First-principles data

[DFT-LDA] Ta in Im-3m, (110) surface, 13.9 Å film (remark: doubtful: it includes the strain energy of another functional's geometry): surface energy = 2.7 J/m2; vs measured: Ta (Im-3m): mean surface energy = 2.5 J/m² (at the melting point)
[GGA-PBEsol] WTi3C4 in R-3m, (11-20) surface, 6.1 Å film: surface energy = 3.6 J/m2